DFT results

formula & symmetry & method & remark & result \\
\hline
monoclinic K3Pr(PO4)2 & P2_1/m & DFT (r2SCAN) & - & bulk modulus 56 GPa \\
Tl6SeI4 & P4/mnc & r²SCAN+rVV10 & - & mean on site force constant (Tl) 27 N/m; mean on site force constant (Se) 61 N/m; mean on site force constant (I) 31 N/m \\
orthorhombic Sb2O2(SO4) & P2_12_12 & r²SCAN+rVV10 & - & mean on site force constant (Sb) 294 N/m; mean on site force constant (S) 1176 N/m; mean on site force constant (O) 302 N/m \\
orthorhombic BaSrTa2O7 & Immm & DFT (r2SCAN) & without LO-TO splitting & top optical phonon 864 cm⁻¹ \\